DFT results

[RPBE] fcc Ir Σ3 (771)/(113) [1-10] asymmetric tilt grain boundary (remark: the same calculation in r2SCAN missed its lab check): grain boundary energy = 0.917 J/m²
[r2SCAN] amorphous InGaZnO4 (cooled at 3 K/ps), Ga atom (neighbours O at 1.82, 1.82 and 1.89 Å; nearest metal In at 2.81 Å; 1.9 Å from the defect) with the most spin in its sphere at an O vacancy holding one H (charge 0; as H on metal; the missing O was bonded to 2 In, 1 Ga and 1 Zn; nearest metals Zn at 1.9 Å, Ga at 1.9 Å, In at 2.0 Å, In at 2.4 Å and Zn at 3.2 Å) (remark: a learned potential made the glass; it may ionize in a larger cell; this form is never the stable one in HSE06): net s spin on the atom (in its PAW sphere) = 0.065 electrons, net p spin on the atom (in its PAW sphere) = 0.090 electrons, net d spin on the atom (in its PAW sphere) = 0.015 electrons
[CCSD(T)//PBE0-D3(BJ)] gas-phase reaction RhCl(PF3)2 + NH3 → Rh(NH2)(PF3)2 + HCl (remark: not checked against measurements): reaction enthalpy at 298 K = 78.2 kJ/mol
[detailed balance with unit sticking on optB88-vdW//rev-vdW-DF2] C2H2 adsorbate on the Si/Ti-terminated Ti5Si3(0001) facet (remark: the same calculation in rev-vdW-DF2 missed its lab check on binding energies; the program warned about an electronic state): log10 of the desorption rate constant in s⁻¹ (200 °C) = -27.4, log10 of the desorption rate constant in s⁻¹ (300 °C) = -19.6, log10 of the desorption rate constant in s⁻¹ (400 °C) = -14.2
[ωB97M-V//ωB97X-D3(BJ)] gas-phase dissociative ionization e⁻ + Ru(C2Me2)(CO)3 → Ru(C2Me2)(CO)2 + CO⁺ + 2 e⁻, C2Me2: 2-butyne (remark: not checked against measurements): thermochemical threshold energy at 0 K = 15.63 eV
[r2SCAN] fcc-Ir(111)/melt-quenched-Ti2ON/fcc-Ir(111) stack with a barrier of about 10 Å, mean of 3 small samples, listed from the bottom up, close-packed rows parallel, the two leads aligned (remark: this method missed its lab check; a learned potential made the glass): rigid work of separation (at the weakest rigid cut) = 3.85 J/m², relaxed work of separation (at the weakest rigid cut) = 3.07 J/m²
[rev-vdW-DF2] CH3CH(C)CH3 adsorbate on the Al/Co-terminated CoAl(110) facet (remark: this method missed its lab check): formation energy (against CH4(g) and H2(g)) = 2.21 eV
[PBEsol] zinc-blende SiGe, interstitial vanadium atom, ordered alloy, lowest-energy configuration along the migration path (remark: a doubtful electronic state; not checked against measurements): relaxation volume (charge +2, Fermi level at the valence band top) = 8.1 Å³, relaxation volume (charge +2, Fermi level at the conduction band bottom) = 1.9 Å³
[LDA] rutile cell of 8 TiO2 formula units with 2 Ti replaced with Al and 1 O atom removed, most stable candidate in the search, -2% biaxially strained (101) layer with P1 symmetry (remark: not checked against measurements): strain energy relative to the stress-free cell = 26.3 meV per formula unit, mean in-plane stress (positive if tensile) = -7.4 GPa
[transition-state theory on rev-vdW-DF2//r²SCAN+rVV10] a-SiO2 (4.1 OH/nm²), reaction O-H* + Ta(NtBu)(NMe2)3 → O-Ta(NtBu)(NMe2)2* + HNMe2 (Ta(NtBu)(NMe2)3 = (tert-butylimido)tris(dimethylamido)tantalum), 1.45 nm² supercell, gas pressure 10 Pa (remark: this method missed its lab check on sticking probabilities; a lower path may exist; one patch of a glass that a learned potential made; the saddle may be that of another motion; the slab has a lower form): Arrhenius activation energy of the reaction from the adsorbed state (250 °C) = 0.19 eV, log10 of the rate constant of the reaction from the adsorbed state in s⁻¹ (250 °C) = 10.3, log10 of the reverse rate constant in s⁻¹ (250 °C) = 6.4, log10 of the reaction probability per collision (250 °C) = 0.0
[ωB97X-D3(BJ)] the product complex of the gas-phase reaction HfCpCl3 + Si(OSiH3)3 → HfCpCl2 + SiCl(OSiH3)3, doublet; second reactant: a molecular model of an E′ centre, which is a threefold Si with an unpaired electron; surface modeled: silica: net spin population on the first reactant's atoms = 0.89
[RPBE//r²SCAN+rVV10] surface obtained by adsorbing 5.4 HCl per nm² on bare a-Al2O3, cell area 1.11 nm² (remark: a rebuilt layer, which a real surface needn't reach; one patch of a glass that a learned potential made): shift of the vacuum level from the unmodified surface (against the potential deep in the slab) = 1.36 eV
[LDA] Pca2₁ Hf0.5Zr0.5O2 with 6.25% Ga on cation sites and 3.12% F on anion sites, relaxed lattice parameters and positions (zero stress), one Hf15Zr15Ga2O62F2 SQS, no configurational averaging: mean static permittivity (at fixed strain) = 23.0, static permittivity along the long axis a (at fixed strain) = 20.5, static permittivity along b (at fixed strain) = 24.4, static permittivity along the polar axis c (at fixed strain) = 24.0
[HSE06 on r²SCAN+rVV10 geometries] t-Hf0.5Zr0.5O2 (112) slab in vacuum (P42/nmc, 8 cation layers), indexed on a 3.6 × 3.6 × 5.2 Å cell, Hf and Zr in alternate planes, with 1 × (3 O replaced by 2 N) on each face per 37 Å² cell (remark: this method missed its lab check; it may have no barrier to the lower form; only metastable; the k-mesh can miss a band edge): ionisation energy (from the bulk band edge, face with the higher vacuum level) = 6.89 eV, ionisation energy (from the bulk band edge, face with the lower vacuum level) = 6.82 eV
[r2SCAN] substitutional N at the O site in a-InGaZnO with In:Ga:Zn = 4:2:3, O site with Ga–O = 1.85 Å and In–O = 2.09, 2.14 Å before defect formation (remark: a learned potential made the glass; not checked against measurements, and a related check on crystals missed; a single hole may be bound too weakly; one site in one model): transition level below conduction band (+1/0) = 1.00 eV, transition level above valence band (+1/0) = 0.12 eV
[HSE06 on r²SCAN geometries] amorphous Ga-Zn-O with Ga:Zn = 5:1, Ga atom (neighbours O at 1.81, 1.84 and 1.86 Å; nearest metal Ga at 2.84 Å; 1.74 Å from the defect) with the most spin in its sphere at an O vacancy holding one H (charge 0; as H on metal; the missing O was bonded to 3 Ga; nearest metals Ga at 1.6 Å, Ga at 1.7 Å, Ga at 1.9 Å, Zn at 3.2 Å and Ga at 3.3 Å) (remark: a learned potential made the glass; this form is never the stable one in HSE06): net s spin on the atom (in its PAW sphere) = 0.087 electrons, net p spin on the atom (in its PAW sphere) = 0.098 electrons, net d spin on the atom (in its PAW sphere) = 0.012 electrons